Calculations on AgTa₂₈Te₄Se₄ (P4̄2m) with r2SCAN+rVV10 yield a total magnetic moment per atom of 0.00 μB/atom.

With r²SCAN, we obtain for ZnNi₂Mg₂ (I4/mmm) a total magnetic moment per atom of 0.00 μB/atom.